With r²SCAN with HSE06 band edges, we obtain for Cr(Er) in monoclinic NaErO2 (space group C2/c) (4e Wyckoff site, (x, y, z) = (0, 0.31, 0.25)) a FWHM at 300 K of the luminescence from electron capture by a centre of charge +1 of 0.72 eV. With r²SCAN with HSE06 band edges, we obtain for Al on Ti's site in Sr6TiO8 (space group Fm-3m) (remark: further charges may be stable) a FWHM at 300 K of the luminescence from electron capture by a centre of charge 0 of 0.67 eV. Calculations on H(i) in monoclinic Cu10Te4S13 (space group Cm) with r²SCAN with HSE06 band edges yield a photoluminescence linewidth at 300 K for recombination of a valence-band hole with the defect in charge state 0 of 0.20 eV. With r²SCAN with HSE06 band edges, we obtain for Co(Y) in rhombohedral Sr6YAl(BO3)6 (space group R-3) (remark: further charges may be stable) a FWHM at 300 K of the luminescence from electron capture by a centre of charge 0 of 0.76 eV. With r²SCAN with HSE06 band edges, we obtain for V(Ca) in orthorhombic Ca2Al2Hf2O9 (space group Pbcn) a FWHM at 300 K of the luminescence from electron capture by a centre of charge -1 of 0.74 eV. Calculations on O on S's site in BaS3 (space group P-421m) (site 4e at 0.18 0.68 0.48) with r²SCAN+rVV10 with HSE06 band edges (remark: further charges may be stable) yield a FWHM at 300 K of the luminescence from electron capture by a centre of charge +1 of 0.44 eV. With r²SCAN+rVV10 with HSE06 band edges, we obtain for Mn(Mo) in hexagonal molybdenum sulfide selenide (space group P-6m2) (Wyckoff 1d, x = 1/3, y = 2/3, z = 0.5) a FWHM at 300 K of the luminescence from electron capture by a centre of charge +1 of 0.18 eV. With r²SCAN with HSE06 band edges, we obtain for V(Se) in wurtz-kesterite Li2ZnSnSe4 (2a site at (0.87, 0.35, 0.75)) (remark: further charges may be stable) a FWHM at 300 K of the luminescence from electron capture by a centre of charge +1 of 0.47 eV.